Calculated properties

[Sn(HO2)(OH)5]2- in aqueous media, octahedral, singlet, ligand bound by 1 O, protonated at O; ligand, in any protonation state: peroxide / B3LYP-D4/C-PCM with 12 explicit outer waters / avg. d(Sn–O_ligand) 2.149 Å / mean Sn–O(hydroxo) distance 2.085 Å / no. of H-bonds donated to outer H₂O 2 / hydrogen-bond number N_HB (donor: outer waters, acceptor: solute) 11